First-principles data

Calculations on the (001) face of ThZr2O6 [#2] with DFT (r2SCAN) yield a surface energy of 0.81 J/m². Calculations on the (10-10) surface of Sc3WRe5 [P63/mcm] with DFT (r2SCAN) yield a surface energy of 2.89 J/m². With r²SCAN+D4, we obtain for the (001) face of Ge8AsTe [#36] a surface energy of 0.12 J/m². With DFT (r2SCAN), we obtain for the (0001) face of RhZr2Te6 [#164] a surface energy of 0.06 J/m². Calculations on the (10-12) surface of NiAs-type MoN [P63/mmc] with DFT (r2SCAN) yield a surface energy of 2.22 J/m². With DFT (r2SCAN), we obtain for the (100) face of Ag23PbHgO4(PO4)7 [#1] (remark: may be polar) a surface energy of 0.47 J/m². Calculations on the (10-1) face of NaSr5Zn6O12 [#4] with DFT (r2SCAN) yield a surface energy of 0.85 J/m². Calculations on the (101) face of LiLa2AgO4 [#123] with DFT (r2SCAN) (remark: may be polar) yield a surface energy of 0.73 J/m². Calculations on the (0001) face of RaSiC3 [#191] with DFT (r2SCAN) yield a surface energy of 0.36 J/m². With DFT (r2SCAN), we obtain for the (0001) surface of AlW3N6 [P63/mcm] a surface energy of 2.06 J/m². With DFT (r2SCAN), we obtain for the (001) face of ZrGa2 [#74] a surface energy of 1.49 J/m². Calculations on the (131) surface of Ca4Ga6O12(O2) [Cmc21] with DFT (r2SCAN) yield a surface energy of 1.11 J/m². Calculations on the (010) face of SrMgB2O5 [#61] with DFT (r2SCAN) yield a surface energy of 0.45 J/m². Calculations on the (10-14) surface of TiW4C5 [R-3m] with DFT (r2SCAN) yield a surface energy of 3.47 J/m². With DFT (r2SCAN), we obtain for the (11-20) face of LaGeAsO6 [#149] a surface energy of 1.11 J/m². Calculations on the (11-2) surface of Hf5TaC4 [C2/m] with DFT (r2SCAN) yield a surface energy of 1.87 J/m².